Calculated properties

When AuSnSe2 (R-3m) is calculated with r²SCAN+rVV10, the enthalpy of formation is -0.1 eV per atom. We ran r2SCAN on Sc₄MgRu (P4/mmm) and found that its enthalpy of formation is -0.2 eV per atom.